Formula & Case & Theory & Remark & Cu 2p3/2 binding energy (referenced to the Fermi level, calibrated to one measured line) [eV] & ΔBE(Cu 2p3/2) vs. the substrate peak [eV] \\
\hline
clean Cu(111) surface & surface Cu atom (bonded to 9 Cu, and to Zr of the adsorbate; 0.1 Å above the adsorbate-free surface's top heavy atom) beside intact adsorbed Zr(NEtMe)4, coverage 0.67 per nm² & RPBE ΔSCF on r²SCAN+rVV10 geometries & its lab check passed, but had no case like this & 932.63 & -0.18 \\